cubic SiC in #216, substitutional P on the C site at the Si-core 30° Shockley partial, Burgers vector 1/6⟨112⟩, line along ⟨110⟩, glide plane (111), core structure: glide set, with its core atoms paired along the line, one defect per 12.3 Å of line by r2SCAN -> dNN(P), bulk, q = +1 2.15 Å, net charge on the phosphorus atom from Löwdin population analysis, for the bulk defect with total charge +1 -0.09 e